Computed values

At the r2SCAN+rVV10 level, rhombohedral Cs2AcTe2 in R-3m shows a mass density of 4.40 g/cm^3, an E_compound − E_competing phases of 49 meV atom⁻¹, a cohesive energy of 3.49 eV per atom and a total DOS at the Fermi energy of 0.52 per eV per atom.
At the r2SCAN+U level, Fe4F13 in P-4m2 shows a mass density of 2.81 g/cm^3 and an E_compound − E_competing phases of 23 meV atom⁻¹.
According to PBE, NaMnFeH7 in R3m has a mass density of 2.49 g/cm^3, an E_compound − E_competing phases of 144 meV atom⁻¹ and a cohesive energy of 2.49 eV per atom.
At the r2SCAN+U level, cubic Cs2CoF6 in Fm-3m shows a mass density of 4.13 g/cm^3 and an E_compound − E_competing phases of -69 meV atom⁻¹.
According to r2SCAN, monoclinic Li2Ba2Pt13Ga2 in C2/m (spin polarisation off) has a mass density of 14.61 g/cm^3, a cohesive energy of 5.15 eV per atom and a total DOS at the Fermi energy of 0.498 per eV per atom.
According to r2SCAN+rVV10, trigonal Mn5P2Se2 in P-3m1 has a mass density of 5.20 g/cm^3, an E_compound − E_competing phases of 38 meV atom⁻¹ and a cohesive energy of 4.01 eV per atom.
At the r2SCAN level, orthorhombic AgCuF3 in Pnma shows a mass density of 6.08 g/cm^3 and a cohesive energy of 3.46 eV per atom.
According to r2SCAN, tetragonal ordered Mg0.5Cd0.5Pt in P4/mmm has a mass density of 13.45 g/cm^3, a cohesive energy of 4.20 eV per atom and a total DOS at the Fermi energy of 0.233 per eV per atom.
According to r2SCAN, AcPaO4 in C2/c has a mass density of 9.43 g/cm^3 and a cohesive energy of 7.41 eV per atom.
According to r2SCAN, monoclinic Pt4Sb3TeCl in Pm has a mass density of 8.76 g/cm^3, an E_compound − E_competing phases of 102 meV atom⁻¹, a cohesive energy of 4.17 eV per atom and a total DOS at the Fermi energy of 0.35 per eV per atom.
At the r2SCAN level, monoclinic CsAgSiCl6 in P21 shows a mass density of 2.96 g/cm^3, an E_compound − E_competing phases of 18 meV atom⁻¹ and a cohesive energy of 3.22 eV per atom.
According to r2SCAN, Cd2P3I in C2/c has a mass density of 5.08 g/cm^3, an E_compound − E_competing phases of 3 meV atom⁻¹ and a cohesive energy of 2.59 eV per atom.
According to r2SCAN, cubic LiFeCr4Se8 in F-43m has a mass density of 5.14 g/cm^3, an E_compound − E_competing phases of -20 meV atom⁻¹ and a cohesive energy of 3.73 eV per atom.
At the PBE level, cubic MgIrGa2 in Fm-3m shows a mass density of 9.59 g/cm^3, an E_compound − E_competing phases of 123 meV atom⁻¹, a cohesive energy of 3.79 eV per atom and a total DOS at the Fermi energy of 0.34 per eV per atom.
According to r2SCAN, Ba3Ta3O6(BO3)2 in P-62m has a mass density of 7.09 g/cm^3, an E_compound − E_competing phases of 142 meV atom⁻¹, a cohesive energy of 6.77 eV per atom and a total DOS at the Fermi energy of 0.30 per eV per atom.
According to r2SCAN, tetragonal LaOF has a mass density of 5.97 g/cm^3, an E_compound − E_competing phases of -58 meV atom⁻¹ and a cohesive energy of 6.71 eV per atom. In the lab, LaOF (phase not stated) shows a density of 6.02 g/cm³.
At the r2SCAN+rVV10 level, Ruddlesden-Popper Sr2HfO4 in I4/mmm shows a mass density of 6.57 g/cm^3, an E_compound − E_competing phases of 29 meV atom⁻¹ and a cohesive energy of 6.63 eV per atom.
At the PBE level, tetragonal Y2O2Te in I4/mmm shows a mass density of 5.77 g/cm^3, an E_compound − E_competing phases of -89 meV atom⁻¹ and a cohesive energy of 6.36 eV per atom.
According to r2SCAN, hexagonal K4Na12Ba in P-6m2 has a mass density of 1.14 g/cm^3, a cohesive energy of 1.05 eV per atom and a total DOS at the Fermi energy of 0.652 per eV per atom.
According to r2SCAN+rVV10, Ga2SO2(SO4)2F2 in C2 has a mass density of 3.15 g/cm^3 and a cohesive energy of 4.40 eV per atom.
According to r2SCAN+rVV10, TlGeTe3 in R-3 has a mass density of 6.78 g/cm^3, an E_compound − E_competing phases of 81 meV atom⁻¹ and a cohesive energy of 2.86 eV per atom.
According to r2SCAN+rVV10, wurtzite CdTe in P63mc has a mass density of 5.75 g/cm^3, an E_compound − E_competing phases of -285 meV atom⁻¹ and a cohesive energy of 2.43 eV per atom. Measurements on it find a density of 5.9 g/cm³ (wurtzite, 300 K). Measurements on CdTe (F-43m) find a cohesive energy of 99 kcal/mol, or 2.15 eV per atom.
At the r2SCAN level, cubic Sr3Sc2Si3O12 in Ia-3d shows a mass density of 4.23 g/cm^3, an E_compound − E_competing phases of 4 meV atom⁻¹ and a cohesive energy of 6.49 eV per atom.
According to r2SCAN, hexagonal Zr5Ti in P-62m has a mass density of 6.21 g/cm^3, an E_compound − E_competing phases of 37 meV atom⁻¹, a cohesive energy of 5.49 eV per atom and a total DOS at the Fermi energy of 0.61 per eV per atom.
At the PBE level, BaLa2PtO5 in P4/mbm shows a mass density of 7.95 g/cm^3, an E_compound − E_competing phases of -8 meV atom⁻¹ and a cohesive energy of 6.13 eV per atom.
According to r2SCAN, RbTlSeO3 in P-3 has a mass density of 5.46 g/cm^3, an E_compound − E_competing phases of -2 meV atom⁻¹ and a cohesive energy of 3.55 eV per atom.
At the r2SCAN level, hexagonal Co2SbTe in P-6m2 shows a mass density of 8.34 g/cm^3, a cohesive energy of 3.59 eV per atom and a total DOS at the Fermi energy of 0.521 per eV per atom.
At the r2SCAN level, Sc2IrIn in Fm-3m shows a mass density of 8.64 g/cm^3, an E_compound − E_competing phases of 110 meV atom⁻¹, a cohesive energy of 5.12 eV per atom and a total DOS at the Fermi energy of 0.48 per eV per atom.
According to r2SCAN, Ni3Ti-type ZrPd3 has a mass density of 10.65 g/cm^3, a cohesive energy of 5.34 eV per atom and a total DOS at the Fermi energy of 0.19 per eV per atom.
At the r2SCAN+U level, monoclinic Sr2SnMoO6 in P21/c shows a mass density of 6.16 g/cm^3 and an E_compound − E_competing phases of 22 meV atom⁻¹.
According to PBEsol, hexagonal K6MgBi3 in P63/mmc has a mass density of 3.68 g/cm^3 and a total DOS at the Fermi energy of 0.70 per eV per atom.
According to r2SCAN, K2Bi3Te6 in C2/m has a mass density of 5.60 g/cm^3, an E_compound − E_competing phases of 64 meV atom⁻¹, a cohesive energy of 2.55 eV per atom and a total DOS at the Fermi energy of 0.74 per eV per atom.